1. Ru thermal ALD on Ru(0001) with Ru(DMBD)(CO)3 as the precursor and H2O as the co-reactant, doses: 10 Pa for 2 s then 100 Pa for 10 s, with 5 s purges, dmbd: 2,3-dimethylbutadiene: a mean-field microkinetic model on rev-vdW-DF2 (worse than guessing on published processes) (remark: this model missed its lab check; the model has no sink for the precursor's carbon, so any that stays limits growth; rests on which adsorbates are assumed to crowd each other; the precursor may go on decomposing, so the real window may end far lower; the film may be impure) lowest deposition temperature within the ALD window, scanned from 50 to 400 °C 300 °C
2. Rh(111) surface under thermal ALD of Rh with [RhCl(PF3)2]2, HI and H2 supplied in turn, doses: 10 Pa for 2 s then 100 Pa for 10 s then 100 Pa for 10 s, with 5 s purges: a mean-field microkinetic model on RPBE//rev-vdW-DF2 (worse than guessing on published processes) (remark: this model missed its lab check) lowest deposition temperature within the ALD window, scanned from 50 to 400 °C 50 °C, maximum deposition temperature within the ALD window, scanned from 50 to 400 °C 325 °C
3. thermal ALD of Ir on Ir(111) from IrCl3, then NH3, then H2, doses: 10 Pa for 2 s then 100 Pa for 10 s then 100 Pa for 10 s, with 5 s purges: a mean-field microkinetic model on optB88-vdW//rev-vdW-DF2 (worse than guessing on published processes) (remark: this model missed its lab check) lowest deposition temperature within the ALD window, scanned from 50 to 400 °C 100 °C, maximum deposition temperature within the ALD window, scanned from 50 to 400 °C 225 °C
4. thermally driven ALD of molybdenum on Mo(321) with [MoCp(η3-C3H5)(CO)2] in the first half-cycle and O2 in the second, doses: 10 Pa for 2 s then 100 Pa for 10 s, with 5 s purges: a mean-field microkinetic model on optB88-vdW//rev-vdW-DF2 (worse than guessing on published processes) (remark: this model missed its lab check; every site acts as a step edge in the model; the precursor already loosens a ligand as it lands; the model has no sink for the precursor's carbon, so any that stays limits growth; saturation is unsure, as dense layers rebuild the surface) lowest deposition temperature within the ALD window, scanned from 50 to 400 °C 300 °C